First-principles data

Formula	Space group	Functional	Result	measured
copper monoxide	#84	r2SCAN+U	density ρ 6.58 g cm⁻³; signed distance to the hull of all other phases (positive above) 48 meV/atom	CuO (C2/c): density 6.48 g/cm³
Sc2SnS4	#12	r2SCAN+rVV10	density ρ 3.48 g cm⁻³; cohesion energy 5.15 eV atom⁻¹	-